Cd$_5$HgS$_3$Te$_2$Se (space group Cm) / r²SCAN / mean distance from Te to its 4 nearest neighbours 2.810 Å / mean distance from Se to its 4 nearest neighbours 2.656 Å
CuSnBi (space group F-43m), Sb substituting for Sn, 1 in 8 / r²SCAN / lattice constant a 6.635 Å / mean distance from the doped site to its 4 nearest neighbours 2.843 Å / change in volume per atom 0.328 %
Cs-K-Bi compound Cs$_5$KBi$_2$ (space group P$\bar{6}$m2), neutral K vacancy, 32-atom cell, from the pure elements / r2SCAN+D4 / formation energy 1.18 eV
In$_6$TeS$_3$Se$_2$ (space group P3m1), substitutional O impurity at the S site (site 2 of 3), 1 in 9 / GGA-PBEsol / calculated gap between filled and empty levels 0.000 eV
Ba$_2$CoB$_2$O$_6$(100) surface (space group C2/m), 12.5 Å film / HISS (remark: not the ground state) / calculated band gap 4.63 eV
Li$_2$SnS$_2$O (space group P1) / GGA-PBEsol / density 3.289 g/cm³ / mean distance to the nearest neighbour 2.109 Å / lattice constant a 5.852 Å / lattice constant b 6.436 Å / lattice constant c 6.451 Å / mean distance from O to its 4 nearest neighbours 2.006 Å
Pb4SSe2Te (space group P4/mmm) / HSE / calculated band gap 0.51 eV
silver cobalt manganese selenide AgCo$_4$MnSe$_8$ (space group F$\bar{4}$3m) / r2SCAN-L / magnetic moment 0.29 μB/atom
Ti-Rh-Al compound TiRh$_2$Al (space group I4/mmm), neutral Rh vacancy, 32-atom cell / r²SCAN / density of states within about 0.4 eV of the Fermi level 0.356 states/eV per atom
SrPdSb (space group P-6m2) / GGA-PBEsol / bulk modulus 60 GPa
Hf$_4$Se$_7$Te (space group P3m1) / r2SCAN+D3(BJ) / density of states within about 0.4 eV of the Fermi level 0.162 states/eV per atom
Hf-Zr-Zn compound HfZr$_4$Zn$_3$ (space group P4/mmm), substitutional Ta impurity at the Zr site (next to 4 Hf, 4 Zn and 4 Zr), 1 in 16 / optB88-vdW (remark: doubtful: the cell may not be fully relaxed) / density of states within about 0.4 eV of the Fermi level 0.849 states/eV per atom
MgIrP (space group Pnma) / GGA-PBEsol / density of states within about 0.4 eV of the Fermi level 0.330 states/eV per atom / shear modulus (Hill average) 61.31 GPa / Young's modulus (Hill average) 162.8 GPa / Poisson's ratio (Hill average) 0.328 / longitudinal speed of sound in a polycrystal 5.073 km/s / transverse speed of sound in a polycrystal 2.566 km/s
V-Ni-In compound VNi$_5$In (space group P4/mmm), neutral In-on-vanadium antisite defect, 28-atom cell / HSE / density of states within about 0.4 eV of the Fermi level 0.253 states/eV per atom
Nb-Pt-Zn compound NbPt$_{12}$Zn$_3$ (space group P4/mmm) / r2SCAN-L / density of states within about 0.4 eV of the Fermi level 0.676 states/eV per atom
W-Ta-Mo-Ru compound WTaMoRu$_5$ (space group Cm) / r²SCAN / volume 14.6 Å³/atom
Co-Ni compound Co$_4$Ni$_3$ (space group Immm), (100) slab, 6.1 Å film / GGA-PBEsol / magnetic moment 1.33 μB/atom
BaLaAl2O6 (space group Fm-3m), K substituting for La, 1 in 4 / TM (remark: doubtful: the average over energy may be far from the value at the Fermi level itself, and can even change the other way) / density of states within about 0.4 eV of the Fermi level 0.709 states/eV per atom
Pb$_5$SSe$_3$Te (space group Cm), neutral Pb vacancy (next to 2 S, 3 Se and 1 Te), 30-atom cell, from the pure elements / r2SCAN+rVV10 (remark: doubtful) / formation energy 2.17 eV
palladium nickel germanide Pd$_2$NiGe$_4$ (space group R$\bar{3}$m), (11$\bar{2}$0) slab, 9.6 Å film / r2SCAN+rVV10 / work function 4.78 eV
zinc(II) sulfide (space group P3m1) / B1WC / calculated widest gap near the Fermi level 3.264 eV / calculated gap between filled and empty levels 3.264 eV [expt.: ZnS (phase not stated): band gap 3.6 eV (bulk)]
lanthanum yttrium antimonide LaYSb (space group P4/nmm) / r²SCAN / density of states within about 0.4 eV of the Fermi level 0.907 states/eV per atom / shear modulus (Hill average) 35.38 GPa / Young's modulus (Hill average) 88.64 GPa / elastic constant C11 96.74 GPa / elastic constant C12 49.30 GPa / elastic constant C13 29.45 GPa
magnesium zinc telluride MgZn$_2$Te$_3$ (space group C222$_1$), (110) slab, 17.7 Å film / HSE / calculated smallest direct gap 2.604 eV
Pb3SSeTe (space group #12) / GGA-PBEsol / lowest optical phonon at the zone centre (negative if imaginary) 25.65 cm⁻¹